First-principles data

Task: estimate the r2SCAN meta-GGA result for La$_2$CuFeO$_6$ (space group P2$_1$/c).
Answer: ρ 6.96 g/cm^3, ΔE vs. competing phases -25 meV atom⁻¹ and cohesive energy of the solid 5.90 eV/atom